First-principles data

Formula; Space group; System; Method; Remark; Result; experimental value
InBi; P4/nmm; -; r²SCAN; -; intrinsic resistivity at 300 K 49 micro-ohm cm; resistivity = 100 μΩ cm
ZnBeSi2N4; Pc; -; MPB, on r2SCAN with the gap of HSE06; -; minimum wavelength for anomalous GVD in a waveguide 499 nm; -
WMo7O24; P1; -; a switching path (energies and Berry phases in r2SCAN+U); -; intrinsic coercive field 252.4 MV/cm; -
Ca5MgZn8O2N8; R-3m; (0001) facet; r²SCAN; -; surface energy per unit area 0.9 J m⁻²; -
BaSrSn; Pnma; temperature: 300; r²SCAN; -; lattice thermal conductivity along the c axis at 300 K (BTE, r2SCAN) 1.11 W/m-K; -
LaSm3O4Te2; P4mm; -; HSE06; 4f moments left out; net spin moment 0.0 μB per atom; -
VO2F; Pmna; -; r²SCAN; -; "mass per unit volume 3.00 g/cc; cohesive energy 5.39 eV/atom"; -
TaWSi4; P4/mmm; -; r2SCAN+rVV10; -; "shear modulus G 187 GPa; Young's modulus 435 GPa"; -